* BaRuF6 [R-3]: DFT-r2SCAN shear elastic modulus 23 GPa, elastic modulus (E) 58 GPa
* YCoHfN3 [Pmmn]: DFT-r2SCAN formation energy -1.39 eV atom⁻¹
* RbKAuBi [P2_1/m]: r2SCAN+rVV10 formation energy -0.49 eV atom⁻¹
* Ni3CuGe3Si [Pm]: r2SCAN+rVV10 theoretical density 7.61 g/cm³, density of states at the Fermi level 0.338 per eV per atom
* AgCuCdGeSe4 [I-4]: r2SCAN+rVV10 shear elastic modulus 18 GPa, elastic modulus (E) 49 GPa
* CaAgSb [Pnma]: r2SCAN+rVV10 theoretical density 6.08 g/cm³, energy above the lowest-energy combination of other phases 8 meV per atom, E_coh 3.52 eV atom⁻¹
* PrCu3ScTc3O12 [R-3]: r2SCAN+U+rVV10 theoretical density 6.62 g/cm³, energy above the lowest-energy combination of other phases -18 meV per atom
* Nb5Ru4B [C2/m]: DFT-r2SCAN total magnetic moment per atom 0.00 Bohr magnetons per atom